Calculations on neutral yttrium on the gallium site (YGa) in Y3NiGa3Sn2 (#157) (27 atoms per supercell) with DFT-r2SCAN yield a mean outward shift of the defect site's first shell of neighbours of 0.092 Å and a largest shift of a host atom of 0.149 Å.
Calculations on the neutral carbon vacancy (VC) (site 1 of 5) in Hf6TiC5N2 (#8) (42 atoms per supercell) with DFT-r2SCAN yield a mean outward shift of the defect site's first shell of neighbours of 0.152 Å and a largest shift of a host atom of 0.220 Å.
Calculations on a neutral Cu vacancy (next to 8 Au and 6 Cu) in MgAu5Cu4 (P4/mmm) (40-atom cell) with DFT-r2SCAN yield a mean outward shift of the defect site's first shell of neighbours of -0.036 Å and a largest shift of a host atom of 0.105 Å.
Calculations on neutral magnesium on the nickel site (MgNi) in MgY2Ni (#123) (32 atoms per supercell) with DFT-r2SCAN yield a mean outward shift of the defect site's first shell of neighbours of 0.150 Å and a largest shift of a host atom of 0.186 Å.
Calculations on neutral gallium on the zinc site (GaZn) (4-fold site) in Ba2PdZn3Ga4 (#115) (30 atoms per supercell) with DFT-r2SCAN yield a mean outward shift of the defect site's first shell of neighbours of 0.008 Å and a largest shift of a host atom of 0.025 Å.
Calculations on neutral cobalt on the phosphorus site (CoP) (next to 9 Co) in Nb2Co12P7 (#174) (42 atoms per supercell) with DFT-PBEsol yield a mean outward shift of the defect site's first shell of neighbours of 0.120 Å and a largest shift of a host atom of 0.200 Å.
With DFT-PBEsol, we obtain for neutral phosphorus on the aluminum site (PAl) (site 1 of 2) in Ga3Al3PAs5 (#25) (24 atoms per supercell) a mean outward shift of the defect site's first shell of neighbours of 0.038 Å and a largest shift of a host atom of 0.058 Å.
With DFT-r2SCAN, we obtain for the neutral tellurium vacancy (VTe) in Ag3GaTe4 (#121) (32 atoms per supercell) a mean outward shift of the defect site's first shell of neighbours of 0.693 Å and a largest shift of a host atom of 0.813 Å.